DFT (r2SCAN) run on Ag4 Si1 in Cmmm, same cell size and shape as Pd4Si finished: resistivity at 300 K = 5.9 μΩ cm
DFT (r2SCAN) run on Cd5 Pb1 S3 Te3 in P1 finished: computed band gap = 1.50 eV
DFT (r2SCAN) run on Ca1 Hf1 Sb2 in R3m finished: lowest optical phonon at the zone centre (negative if imaginary) = 101.3 cm⁻¹
sX-LDA run on RhPt2Zn4 in I4/mmm finished: computed band gap = 0.00 eV
HSE06+D3(BJ) run on S6 Sn3 Te2 Ti1 in P3m1, under uniaxial strain of -3% in the [11-20] direction finished: computed band gap = 0.00 eV
hybrid DFT (HSE06) run on Cd1 K2 Si1 Te4 in I-42m, +1.2% shear, axes [110] and [001] finished: computed smallest direct gap = 1.871 eV
r2SCAN+rVV10 run on Co4 Cu1 Ni1 in F-43m finished: density of states within about 0.2 eV of the Fermi level = 0.912 states/eV per atom, spin polarisation near the Fermi level = -70.61 %, largest spin moment on one atom = 1.995 μB
r2SCAN+rVV10 run on MgCdSi2Sb4 in I-4 finished: volume = 30.0 Å³/atom
DFT (r2SCAN) run on Cl7 Rb1 Sc2 in Cmmm, +3% (001) biaxial strain finished: lowest optical phonon at the zone centre (negative if imaginary) = 31.74 cm⁻¹, mean electronic relative permittivity = 3.379, long-wavelength refractive index (mean over directions) = 1.838
DFT (LDA) run on Pd1 Si1 Ta1 in P-62m, same cell size and shape as ZrPdSi finished: density of states within about 0.2 eV of the Fermi level = 0.854 states/eV per atom
TASK run on As1 Ba2 Rb2 Sb1 in P4mm (remark: doubtful) finished: electron effective mass = 0.99 m_e
DFT-PBEsol run on stannite Cu2ZnGeTe4 finished: formation energy = -0.14 eV/atom